DFT results

formula; symmetry; functional; average electron effective mass [m0]
Cs2KRbCa4Sb4; I4mm, no. 107; SCAN+rVV10; 0.63